Within r2SCAN+U, monoclinic PuFeF5 (C2/c) is found to have a density of states effective mass for electrons of 35 m0, an effective conduction band density of states (300 K) of 5.1e+21 cm^-3, an energy separation to the next conduction band of the same spin of 0.00 eV, a valence-band density-of-states effective mass of 49 m0, a 300 K effective density of valence-band states N_V of 8.5e+21 cm^-3 and an energy offset ΔE to the next same-spin valence band of 0.00 eV. C12H20Cl2PdS2 (P-1) was studied in r2SCAN+rVV10, where its density of states effective mass for electrons equals 3.0 m0, its effective conduction band density of states (300 K) equals 1.3e+20 cm^-3, its energy of the next conduction band above the lowest one equals 0.28 eV, its hole effective mass m_h* equals 29 m0, its valence-band density-of-states effective mass equals 10 m0 and its 300 K effective density of valence-band states N_V equals 8.4e+20 cm^-3. Within r2SCAN+rVV10, monoclinic (C2H5N4)(NO3) (Cc) is found to have a density of states effective mass for electrons of 9.9 m0, an effective conduction band density of states (300 K) of 7.8e+20 cm^-3, an energy of the next conduction band above the lowest one of 0.00 eV, a hole effective mass m_h* of 15 m0, a valence-band density-of-states effective mass of 12 m0 and a 300 K effective density of valence-band states N_V of 1.1e+21 cm^-3. Tl2PbHgCl6 (R3) was studied in r2SCAN+rVV10, where its density of states effective mass for electrons equals 0.98 m0, its effective conduction band density of states (300 K) equals 2.4e+19 cm^-3, its energy of the next conduction band above the lowest one equals 2.10 eV, its hole effective mass m_h* equals 0.82 m0, its valence-band density-of-states effective mass equals 2.2 m0 and its 300 K effective density of valence-band states N_V equals 8.1e+19 cm^-3. Within r2SCAN+U, tetragonal CrFeMgO4 (P4122) is found to have a density of states effective mass for electrons of 17 m0, an effective conduction band density of states (300 K) of 1.8e+21 cm^-3, an energy separation to the next conduction band of the same spin of 0.00 eV, an absolute energy difference between the majority- and minority-spin conduction band edges of 1.99 eV, a hole effective mass m_h* of 3.2 m0 and a valence-band density-of-states effective mass of 2.7 m0. triclinic C13H13NOSe (P-1) was studied in r2SCAN+rVV10, where its density of states effective mass for electrons equals 14 m0, its effective conduction band density of states (300 K) equals 1.3e+21 cm^-3, its energy of the next conduction band above the lowest one equals 0.13 eV, its hole effective mass m_h* equals 7.0 m0, its valence-band density-of-states effective mass equals 7.7 m0 and its 300 K effective density of valence-band states N_V equals 5.4e+20 cm^-3. Cs6H5Br (C2/m) was studied in r2SCAN+rVV10, where its density of states effective mass for electrons equals 1.6 m0, its effective conduction band density of states (300 K) equals 5e+19 cm^-3, its energy of the next conduction band above the lowest one equals 0.25 eV, its hole effective mass m_h* equals 1.8 m0, its valence-band density-of-states effective mass equals 3.0 m0 and its 300 K effective density of valence-band states N_V equals 1.3e+20 cm^-3. Within r2SCAN+rVV10, triclinic C12H9CdCl2N3 (P-1) is found to have a density of states effective mass for electrons of 7.1 m0, an effective conduction band density of states (300 K) of 4.7e+20 cm^-3, an energy of the next conduction band above the lowest one of 0.02 eV, a hole effective mass m_h* of 6.1 m0, a valence-band density-of-states effective mass of 7.1 m0 and a 300 K effective density of valence-band states N_V of 4.8e+20 cm^-3. rhombohedral MnCa4F10 (R-3m) was studied in r2SCAN+U, where its density of states effective mass for electrons equals 0.80 m0, its effective conduction band density of states (300 K) equals 1.8e+19 cm^-3, its energy separation to the next conduction band of the same spin equals 0.67 eV, its hole effective mass m_h* equals 5.0 m0, its valence-band density-of-states effective mass equals 7.9 m0 and its 300 K effective density of valence-band states N_V equals 5.6e+20 cm^-3. triclinic C6H8N12Zn (P-1) was studied in r2SCAN+rVV10, where its density of states effective mass for electrons equals 7.0 m0, its effective conduction band density of states (300 K) equals 4.6e+20 cm^-3, its energy of the next conduction band above the lowest one equals 0.03 eV, its hole effective mass m_h* equals 20 m0, its valence-band density-of-states effective mass equals 13 m0 and its 300 K effective density of valence-band states N_V equals 1.1e+21 cm^-3. Within r²SCAN, trigonal Nb2SnBa3O9 (P-3m1) is found to have a density of states effective mass for electrons of 3.7 m0, an effective conduction band density of states (300 K) of 1.8e+20 cm^-3, an energy of the next conduction band above the lowest one of 0.00 eV, a hole effective mass m_h* of 0.59 m0, a valence-band density-of-states effective mass of 0.55 m0 and a 300 K effective density of valence-band states N_V of 1e+19 cm^-3. triclinic monobasic calcium phosphate (CaH4P2O8) (P-1) was studied in r²SCAN, where its density of states effective mass for electrons equals 0.55 m0, its effective conduction band density of states (300 K) equals 1e+19 cm^-3, its energy of the next conduction band above the lowest one equals 1.62 eV, its hole effective mass m_h* equals 33 m0, its valence-band density-of-states effective mass equals 20 m0 and its 300 K effective density of valence-band states N_V equals 2.3e+21 cm^-3. rhombohedral PtRb4P2 (R-3m) was studied in r2SCAN+rVV10, where its density of states effective mass for electrons equals 1.8 m0, its effective conduction band density of states (300 K) equals 6e+19 cm^-3, its energy separation to the next conduction band of the same spin equals 0.20 eV, its hole effective mass m_h* equals 4.7 m0, its valence-band density-of-states effective mass equals 6.5 m0 and its 300 K effective density of valence-band states N_V equals 4.2e+20 cm^-3. Within r2SCAN+rVV10, orthorhombic SnBaS2 (Pmn21) is found to have a density of states effective mass for electrons of 1.0 m0, an effective conduction band density of states (300 K) of 2.7e+19 cm^-3, an energy of the next conduction band above the lowest one of 0.17 eV, a hole effective mass m_h* of 0.59 m0, a valence-band density-of-states effective mass of 1.0 m0 and a 300 K effective density of valence-band states N_V of 2.6e+19 cm^-3. Within r²SCAN, tetragonal Al4CON2 (I-42m) is found to have a density of states effective mass for electrons of 0.41 m0, an effective conduction band density of states (300 K) of 6.6e+18 cm^-3, an energy of the next conduction band above the lowest one of 0.61 eV, a hole effective mass m_h* of 1.0 m0, a valence-band density-of-states effective mass of 2.4 m0 and a 300 K effective density of valence-band states N_V of 9.1e+19 cm^-3. Within r²SCAN, rhombohedral Ga2ScAcO6 (R-3) is found to have a density of states effective mass for electrons of 0.40 m0, an effective conduction band density of states (300 K) of 6.5e+18 cm^-3, an energy of the next conduction band above the lowest one of 1.98 eV, a hole effective mass m_h* of 2.6 m0, a valence-band density-of-states effective mass of 6.1 m0 and a 300 K effective density of valence-band states N_V of 3.8e+20 cm^-3. Within r2SCAN+rVV10, monoclinic NpAc2Cs3S6 (C2/m) is found to have a density of states effective mass for electrons of 1.2 m0, an effective conduction band density of states (300 K) of 3.3e+19 cm^-3, an energy separation to the next conduction band of the same spin of 0.30 eV, a hole effective mass m_h* of 42 m0, a valence-band density-of-states effective mass of 16 m0 and a 300 K effective density of valence-band states N_V of 1.7e+21 cm^-3. Cu2GaAlS4 (I-4) was studied in r²SCAN, where its density of states effective mass for electrons equals 0.23 m0, its effective conduction band density of states (300 K) equals 2.8e+18 cm^-3, its energy of the next conduction band above the lowest one equals 0.57 eV, its hole effective mass m_h* equals 1.2 m0, its valence-band density-of-states effective mass equals 1.2 m0 and its 300 K effective density of valence-band states N_V equals 3.4e+19 cm^-3. rhombohedral Mg2NF (R-3m) was studied in r²SCAN, where its density of states effective mass for electrons equals 0.33 m0, its effective conduction band density of states (300 K) equals 4.8e+18 cm^-3, its hole effective mass m_h* equals 1.8 m0, its valence-band density-of-states effective mass equals 5.7 m0, its 300 K effective density of valence-band states N_V equals 3.4e+20 cm^-3 and its VB1–VB2 splitting equals 0.00 eV. Within r²SCAN, Tl3CaCd2F9 (P-3m1) is found to have a density of states effective mass for electrons of 1.2 m0, an effective conduction band density of states (300 K) of 3.4e+19 cm^-3, an energy of the next conduction band above the lowest one of 0.76 eV, a hole effective mass m_h* of 3.9 m0, a valence-band density-of-states effective mass of 14 m0 and a 300 K effective density of valence-band states N_V of 1.3e+21 cm^-3. Within r2SCAN+rVV10, triclinic C24H32N6NiO12 (P-1) is found to have a density of states effective mass for electrons of 8.4 m0, an effective conduction band density of states (300 K) of 6.1e+20 cm^-3, an energy separation to the next conduction band of the same spin of 0.17 eV, an absolute energy difference between the majority- and minority-spin conduction band edges of 0.00 eV, a hole effective mass m_h* of 7.0 m0 and a valence-band density-of-states effective mass of 4.6 m0. tetragonal SnHgRb2Se4 (I-42m) was studied in r2SCAN+rVV10, where its density of states effective mass for electrons equals 0.83 m0, its effective conduction band density of states (300 K) equals 1.9e+19 cm^-3, its energy of the next conduction band above the lowest one equals 0.98 eV, its hole effective mass m_h* equals 1.4 m0, its valence-band density-of-states effective mass equals 2.7 m0 and its 300 K effective density of valence-band states N_V equals 1.1e+20 cm^-3. Within r²SCAN, cubic Sn2Am2O7 (Fd-3m) is found to have a density of states effective mass for electrons of 3.0 m0, an effective conduction band density of states (300 K) of 1.3e+20 cm^-3, an energy separation to the next conduction band of the same spin of 0.12 eV, an absolute energy difference between the majority- and minority-spin conduction band edges of 0.84 eV, a hole effective mass m_h* of 7.0 m0 and a valence-band density-of-states effective mass of 14 m0. Within r2SCAN+U, triclinic Mn2NaH2Si3BO11 (P-1) is found to have a density of states effective mass for electrons of 0.30 m0, an effective conduction band density of states (300 K) of 4.1e+18 cm^-3, an energy separation to the next conduction band of the same spin of 2.32 eV, an absolute energy difference between the majority- and minority-spin conduction band edges of 0.35 eV, a hole effective mass m_h* of 3.8 m0 and a valence-band density-of-states effective mass of 4.7 m0.